Computed values

RPBE at r2SCAN's lattice gives the Al self-interstitial in Al1 N1 (charge +3, Cs symmetry, local vibrational mode: the 2nd highest of 2, mostly of atoms other than the defect's Al, in a phonon gap) (remark: its lab check passed, but had no case like this) a harmonic vibrational wavenumber of 592 cm⁻¹.

RPBE at r2SCAN's lattice gives a H interstitial neighboring a Si substitutional on Al in Al1 As1 (charge 0, C3v symmetry, local vibrational mode: the highest of 2, mainly a stretch of Si-H) a vibrational wavenumber in the harmonic approximation using a cell with 64 sites and a single k point of 1708 cm⁻¹.

DFT (PBEsol) predicts that the band of the antisymmetric C-H stretch of CH2 bonded to C and Si (mixed with the antisymmetric C-H stretch of CH2 bonded to two C; one mode per cell) at the reacting site after the step O-H* + O-Si(nPr)Cl2* → (O)2Si(nPr)Cl* + HCl (earlier: Si(nPr)Cl3 binds at O-H and loses Cl as HCl) on a-SiO2 (4.1 OH/nm²) (1.5 nm² cell) (remark: such values missed their lab check in r2SCAN+rVV10; one small patch, and a learned potential made the glass; the product may have lower forms) has an ω_harm of 2974 cm⁻¹.

DFT (PBEsol) gives a F interstitial neighboring a F interstitial in Ge (at the measured lattice, charge 0, C2h symmetry, local vibrational mode: the 2nd highest of 4, shared by the defect's F and F) (remark: the cell may be too small) a vibrational wavenumber in the harmonic approximation using a cell with 64 sites and a single k point of 368 cm⁻¹.